Simulation summary

1. Ta2NbC3 [P-6m2, hexagonal]: PET-OMat-S (machine-learned potential) lowest ω_opt(Γ) (< 0 if imaginary) 80.18 cm-1
2. RbLaS2 [R-3m, rhombohedral], biaxial ε_∥ = +2%, (0001) plane: WC lowest ω_opt(Γ) (< 0 if imaginary) 72.65 cm-1
3. CSi2O6 [C2, monoclinic]: SevenNet-l3i5 (machine-learned potential) lowest ω_opt(Γ) (< 0 if imaginary) 122.4 cm-1
4. Bi2Te3, sheet, +1.5% biaxial strain in its plane: PET-OMAD-S (machine-learned potential) lowest ω_opt(Γ) (< 0 if imaginary) 36.85 cm-1
5. defect chalcopyrite zinc indium selenide, biaxial ε_∥ = -2%, (001) plane: PBE lowest ω_opt(Γ) (< 0 if imaginary) 64.35 cm-1
6. wurtzite magnesium monoxide, biaxial ε_∥ = +2%, (10-10) plane: PET-OMAD-S (machine-learned potential) lowest ω_opt(Γ) (< 0 if imaginary) 169.6 cm-1
7. Tl5Sb4Bi [I-4m2, tetragonal]: PBE lowest ω_opt(Γ) (< 0 if imaginary) 13.47 cm-1
8. NbCo6Ge6 [P6/mmm, hexagonal]: MACE-MPA-0 (machine-learned potential) lowest ω_opt(Γ) (< 0 if imaginary) -38.90 cm-1
9. Sc3TiN4 [Pm-3m, cubic]: PET-OMAD-S (machine-learned potential) lowest ω_opt(Γ) (< 0 if imaginary) 244.5 cm-1
10. CdHgCl4 [P-4m2, tetragonal]: PET-OMat-S+D3(BJ) (machine-learned potential) lowest ω_opt(Γ) (< 0 if imaginary) 24.61 cm-1
11. Hf2GeSiO8 [C2/m, monoclinic]: PET-MAD-S 1.6 (machine-learned potential) lowest ω_opt(Γ) (< 0 if imaginary) 75.26 cm-1
12. HgS (mercury(II) sulfide) [P3_221, trigonal]: PBE lowest ω_opt(Γ) (< 0 if imaginary) 33.89 cm-1
13. Mg3SbH3 [Pm-3m, cubic]: PBEsol lowest ω_opt(Γ) (< 0 if imaginary) -408.9 cm-1, one-third of the trace of the high-frequency dielectric tensor 7.052, directionally averaged long-wavelength refractive index 2.655, birefringence (n_e − n_o) 0.000
14. HfZrTi2O8 [Cmm2], -1% uniaxial strain along [100]: r2SCAN lowest ω_opt(Γ) (< 0 if imaginary) -48.63 cm-1
15. TiTaAl6 [Cmmm, orthorhombic]: EAM (force field) lowest ω_opt(Γ) (< 0 if imaginary) -52.76 cm-1
16. Al2AsSb [R3m, rhombohedral], biaxial ε_∥ = -0.75%, (0001) plane: PBE+D3 lowest ω_opt(Γ) (< 0 if imaginary) 59.80 cm-1
17. InGaAsSb [Pmm2, orthorhombic]: PBEsol lowest ω_opt(Γ) (< 0 if imaginary) 47.02 cm-1
18. Pb2TiSnO6 [I4mm, tetragonal]: SevenNet-l3i5 (machine-learned potential) lowest ω_opt(Γ) (< 0 if imaginary) -63.45 cm-1
19. hcp iridium, -3% biaxial strain parallel to (0001), zero out-of-plane strain: MEAM (force field) lowest ω_opt(Γ) (< 0 if imaginary) 147.7 cm-1
20. WS2 (tungsten(IV) sulfide) [P6_3/mmc, hexagonal], biaxial ε_∥ = +1.2%, (0001) plane: optB86b-vdW lowest ω_opt(Γ) (< 0 if imaginary) 25.47 cm-1
21. cubic perovskite cesium strontium trifluoride, using the CsHgF3 cell parameters: PBE lowest ω_opt(Γ) (< 0 if imaginary) 33.08 cm-1, one-third of the trace of the high-frequency dielectric tensor 2.300, directionally averaged long-wavelength refractive index 1.516, birefringence (n_e − n_o) 0.000
22. Si3C [R3m, rhombohedral], uniaxial strain ε = -1% along [0001]: PBEsol lowest ω_opt(Γ) (< 0 if imaginary) 133.4 cm-1
23. SnPtS4 [P2/m, monoclinic], at p = 4 GPa: PET-OMat-S+D3(BJ) (machine-learned potential) lowest ω_opt(Γ) (< 0 if imaginary) 104.3 cm-1
24. 1T-TaSe2 [P-3m1]: rev-vdW-DF2 lowest ω_opt(Γ) (< 0 if imaginary) 147.5 cm-1